Computed values

We ran PET-MAD-S 1.6 (machine-learned potential) on Br<sub>6</sub>IrKNaRb (space group Cm) and found that its ΔH<sub>mix</sub> relative to Rb<sub>2</sub>NaIrBr<sub>6</sub> (P-3m1) and K<sub>2</sub>NaIrBr<sub>6</sub> (P-3m1) is 0.086 meV/atom.